DFT results

PET-OMat-S (machine-learned potential) predicts that CaAg₃Ga [#107] has an elastic stiffness constant C44 of 18.16 GPa and an isotropic Poisson ratio (VRH) of 0.435. PBEsol predicts that V3Nb3Pt2 [R32] has an elastic stiffness constant C44 of 113.2 GPa, an isotropic Poisson ratio (VRH) of 0.320, a polycrystalline longitudinal sound velocity of 5.594 km s⁻¹, a polycrystalline transverse sound velocity of 2.877 km s⁻¹ and a Debye temperature derived from elastic moduli of 387.1 K. SevenNet-l3i5 (machine-learned potential) gives Cs₃Ag₂Br [#123] an elastic stiffness constant C44 of 3.43 GPa, an isotropic Poisson ratio (VRH) of 0.325, a polycrystalline longitudinal sound velocity of 2.044 km s⁻¹, a polycrystalline transverse sound velocity of 1.041 km s⁻¹ and a Debye temperature derived from elastic moduli of 97.96 K. PBEsol gives PtNiAl2 [Fm-3m] an elastic stiffness constant C44 of 102.0 GPa, a ħω_p (directional average) of 7.280 eV, a (ρλ)_avg over directions of 7.920 10⁻¹⁶ Ω m² and an isotropic Poisson ratio (VRH) of 0.382. SevenNet-0 (machine-learned potential) predicts that ZrPdNiSi2 [I-4m2] has an elastic stiffness constant C44 of 54.89 GPa, an isotropic Poisson ratio (VRH) of 0.384, a polycrystalline longitudinal sound velocity of 5.840 km s⁻¹, a polycrystalline transverse sound velocity of 2.535 km s⁻¹ and a Debye temperature derived from elastic moduli of 346.0 K. PET-OMAD-S (machine-learned potential) predicts that InGa₃Al₃P₇ [#160] has an elastic stiffness constant C44 of 35.26 GPa, an isotropic Poisson ratio (VRH) of 0.276, an empirical-model Hv of 6.176 GPa, a polycrystalline longitudinal sound velocity of 6.134 km s⁻¹, a polycrystalline transverse sound velocity of 3.412 km s⁻¹ and a Debye temperature derived from elastic moduli of 410.1 K. PET-MAD-S 1.6 (machine-learned potential) gives V₂TaIr [#131] an elastic stiffness constant C44 of 89.18 GPa, an isotropic Poisson ratio (VRH) of 0.303, a polycrystalline longitudinal sound velocity of 5.187 km s⁻¹, a polycrystalline transverse sound velocity of 2.760 km s⁻¹ and a Debye temperature derived from elastic moduli of 373.4 K. PET-OMat-S (machine-learned potential) gives LuBiV2O8 [I-4] an elastic stiffness constant C44 of 47.79 GPa, an isotropic Poisson ratio (VRH) of 0.332, a polycrystalline longitudinal sound velocity of 5.498 km s⁻¹, a polycrystalline transverse sound velocity of 2.757 km s⁻¹ and a Debye temperature derived from elastic moduli of 398.3 K.